Simulation summary

LiAuH$_2$S$_2$ in Pm, no. 6, pressurized to 3 GPa / hybrid DFT (HSE06) / calculated lowest direct bandgap 1.721 eV
ordered In$_{0.5}$Al$_{0.5}$P$_{0.5}$As$_{0.5}$ in Cm, no. 8 / M06 / calculated lowest direct bandgap 2.276 eV